First-principles data

We ran HSE06 on r²SCAN+rVV10 geometries on 1L α-In2Se3 (εxx = εyy = +2%, uniform P → −P switching in a fixed cell) (remark: not checked against measurements; not at this method's own saddle) and found that its switching barrier is 119.89 meV per 5-atom cell.
We ran LDA on an α-In2Se3-type monolayer of Ga2S3 (uniform polarization reversal at fixed lattice) (remark: not checked against measurements) and found that its switching barrier is 127.86 meV per 5-atom cell.
When an α-In2Se3-type monolayer of In2S3 (at +4% biaxial strain, uniform polarization reversal at fixed lattice) is calculated with LDA (remark: not checked against measurements), the switching barrier is 67.52 meV per 5-atom cell.